{"formula": "InGaZnO4 (amorphous, low density, 4.75 g/cm³)", "case": "Zn atom (bonded to 4 O at 1.90 to 1.98 Å), defect-free, melt-quenched sample 4", "xc": "HSE06 on r2SCAN geometries", "remark": "such values missed their lab check; a learned potential made the glass", "quadrupole coupling C_Q of ⁶⁷Zn [MHz]": -5.7}